DFT (r2SCAN) run on α-Sr3(PO4)2 (space group R-3m) finished: modulus of rigidity (G) = 49 GPa, Young modulus = 126 GPa
DFT (r2SCAN) run on HgTiO3 (space group P2_1/c) finished: net magnetization = 0.00 μB/atom
hybrid DFT (HSE06) run on Y11W12SiO48 (space group P1) (remark: the magnetic order is undecided) finished: net magnetization = 0.07 μB/atom
DFT (r2SCAN) run on PdW4S8 (space group P63mc) finished: bulk modulus B_0 = 78 GPa
hybrid DFT (HSE06) run on MnHf3Se7 (space group R-3) finished: theoretical energy gap = 1.57 eV
DFT (r2SCAN) run on Ir2Al2Si (space group P-3m1) finished: modulus of rigidity (G) = 87 GPa, Young modulus = 230 GPa
DFT (r2SCAN) run on ZnBeSi2N4 (space group I-4) finished: high-frequency dielectric constant ε_∞ (r2SCAN) = 4.61
HSE06+D3 run on Cd2O(OH)F (space group R-3m) finished: net magnetization = 0.00 μB/atom
r²SCAN+rVV10 run on MoInB (space group Cmcm) finished: cell volume per atom = 14.8 A^3/atom
DFT (r2SCAN) run on Pd16S7 (space group I-43m) finished: elongation ratio of the Wulff shape = 1, equilibrium crystal shape (ECS) flatness = 1, weighted surface energy γ̄ (Wulff shape) = 1.08 J m⁻², formation energy of a 5 nm nanoparticle = -0.185 eV/atom, sphericity Ψ of the equilibrium particle shape = 0.97
DFT (r2SCAN) run on Yb2CrO6 (space group C2/c) finished: ρ = 7.73 g/cc, decomposition energy (negative if stable) = 20 meV per atom, atomisation energy per atom = 5.46 eV/atom
DFT-PBEsol run on Zr3O3N2 (space group P-1) finished: E_form = -2.69 eV/atom
r²SCAN+rVV10 run on Zn3Al2GeSe8 (space group P-4) finished: net magnetization = 0.00 μB/atom
DFT (r2SCAN) run on LuPuO4 (space group Fddd) finished: bulk modulus B_0 = 192 GPa
DFT (r2SCAN) run on ZnSc2Se4 (space group Pnma), (101)-oriented surface finished: surface formation energy = 0.52 J m⁻²
r²SCAN+rVV10 run on AgBiS2 (space group Pnma) finished: bulk modulus B_0 = 44 GPa
DD-RSH-CAM with spin-orbit coupling run on LaSiTe3 (space group R-3) finished: theoretical E_g^dir − E_g (DD-RSH-CAM) = 0.13 eV
DFT (r2SCAN) run on YFe3Co2 (space group P6/mmm) finished: E_form = -0.09 eV/atom
r²SCAN+rVV10 run on Al8Cr7Se20 (space group R3m) finished: ρ = 4.54 g/cc, decomposition energy (negative if stable) = 39 meV per atom, atomisation energy per atom = 4.02 eV/atom, density of states at the Fermi level = 0.21 per eV per atom
r²SCAN+U run on Cu3Al4O8 (space group P2_1/c), (10-1)-oriented surface (remark: may be polar) finished: surface formation energy = 1.27 J m⁻²
r²SCAN+rVV10 run on SrCa2Pb4S7 (space group I4/mmm) finished: theoretical energy gap = 1.21 eV
DFT (r2SCAN) run on FeCo2Ni2 (space group P4/mmm) finished: net magnetization = 1.58 μB/atom
hybrid DFT (HSE06) run on Rb2Ge2SiO7 (space group P2_1) finished: theoretical energy gap = 4.95 eV
DFT (r2SCAN) run on Sr3AlZrTaO9 (space group P3m1) finished: ρ = 6.21 g/cc, decomposition energy (negative if stable) = 25 meV per atom, atomisation energy per atom = 6.63 eV/atom
DFT-PBEsol run on Ti2ReNi2Ga (space group P-3m1) finished: ρ = 9.83 g/cc, decomposition energy (negative if stable) = 24 meV per atom, density of states at the Fermi level = 0.39 per eV per atom
DFT (r2SCAN) run on CaGd3LuSi3O13 (space group P6_3) (remark: the magnetic order is undecided) finished: site magnetic moment (max.) = 6.84 μ_B, saturation magnetization = 0.00 T, energy gain of the FM state over the most stable alternative spin configuration = -1 meV per magnetic atom
DFT (r2SCAN) run on V5Ni2Ru (space group P-4m2) finished: site magnetic moment (max.) = 0.59 μ_B, saturation magnetization = 0.29 T, magnitude of the spin polarisation of the Fermi-level density of states = 41 %, energy gain of the FM state over the most stable alternative spin configuration = 7 meV per magnetic atom
r²SCAN+rVV10 run on Sn4O5F6 (space group C2/m) finished: net magnetization = 0.00 μB/atom
r²SCAN+rVV10 run on Cs5LaBi4Te10 (space group C2/m) finished: bulk modulus B_0 = 29 GPa
r²SCAN+rVV10 run on Li29MgZnO(CN2)15(NH2) (space group P1) finished: ρ = 1.65 g/cc, decomposition energy (negative if stable) = 29 meV per atom, atomisation energy per atom = 4.80 eV/atom
r²SCAN+rVV10 run on Ba2FeS4 (space group P2_1/m) finished: net magnetization = 0.00 μB/atom
DFT (r2SCAN) run on Bi3NbO8 (space group P-1) finished: E_form = -1.69 eV/atom